Computed values

Task: estimate the RPBE + dilute-defect thermodynamics result for CaSi (calcium monosilicide) (space group Cmcm) (0.2 at.% Ca-rich) (remark: the same calculation in r2SCAN missed its lab check on diffusion in compounds).
Answer: effective activation energy at 300 °C of diffusion by the Ca vacancy, formation plus migration (along a) 3.62 eV and effective activation energy at 300 °C of diffusion by the Ca interstitial, formation plus migration (along a) 3.15 eV